Computed values

Q: What does DFT-PBEsol give for the (114) face of Al1 Re4 Ta3 in I4/mmm?
A: The γ_surf is 3.16 J/m2.

Task: estimate the DFT-r2SCAN result for the (012) face of Cs2 Si4 Zn1 in Fddd (remark: perhaps lowered by a distortion).
Answer: γ_surf 0.18 J/m2

Q: What does r2SCAN+D4 give for the (0001) surface of Sb4Te in P-3m1?
A: The γ_surf is 0.14 J/m2.

Q: What does DFT-r2SCAN give for the (101) face of Te20 Zr19 in Pm?
A: The γ_surf is 1.01 J/m2.